Computed values

With PW91, we obtain for SnGeSi<sub>8</sub>C<sub>10</sub> (C222) (remark: doubtful: it includes the strain energy of another functional's geometry) a mixing energy relative to SnSi<sub>4</sub>C<sub>5</sub> and GeSi<sub>4</sub>C<sub>5</sub> in the I-4m2 structure of 3.926 meV atom⁻¹.